Computed values

hybrid DFT (HSE06) gives the (11-20) surface of La2FeSnO6 (R-3) (5.8 Å film) (remark: not the ground state) an electron affinity of 3.67 eV. TASK predicts that the Fe_Co defect in ReCoBa₂O₆ (Fm3̄m) (1 in every 4 substituted) (remark: not the ground state) has a total spin magnetic moment of the cell of 13 μB and a maximum spin magnetic moment on a single atom of 4.025 μB. PET-OMat-S (machine-learned potential) gives the Co₃Ti (0001) surface (R3̄m) (12.3 Å thick film) a surface energy of 2.17 J m⁻². HISS predicts that an ultrathin sheet of SiTe (R3̄m) (3 ML) has a N(E) within ~0.2 eV of EF of 0.089 states/eV per atom. DFT (r2SCAN) gives Se substituting for S (next to 2 Ag and 2 As) in Ag2AsS3 (Cm) (1 in 15) a lattice constant a of 7.018 angstrom, a lattice constant b of 11.54 angstrom, a lattice parameter c of 4.395 angstrom and a change in average atomic volume of 1.483 %. DFT (r2SCAN) predicts that the (11-20) surface of CdTiTeO6 (P312) (5.2 Å film) has a surface energy of 1.16 J m⁻². OFR2 gives Rh2SnPb3 (Fmm2) (remark: doubtful: it includes the strain energy of another functional's geometry) a mixing energy relative to RhSn₂ and RhPb₂ in the I4/mcm structure of 13.32 meV per atom. DFT (PBEsol) gives the Ga_Pt defect (next to 4 Au and 8 Pt) in InAuPt₆ (P4/mmm) (1 in every 24 substituted) a N(E) within ~0.4 eV of EF of 0.831 states/eV per atom. hybrid DFT (HSE06) gives the YMg₆Ca₂ (112̄0) surface (P6/mmm) (13.6 Å thick film) (remark: doubtful) a N(E) within ~0.2 eV of EF of 0.858 states/eV per atom. BEEF-vdW gives the YCaSe₂F (100) surface (P4/nmm) (7.9 Å thick film) a theoretical Eg^dir of 1.199 eV. DFT-LDA gives an ultrathin sheet of La₂GeI₂ (P3̄m1) (3 ML) a theoretical bandgap of 0.30 eV. hybrid DFT (HSE06) gives the Se_Te defect in GaAgSTe (I2₁2₁2₁) (1 in every 8 substituted) a theoretical largest energy gap near the Fermi level of 1.563 eV and a theoretical energy separation between the highest filled and lowest empty states of 1.563 eV.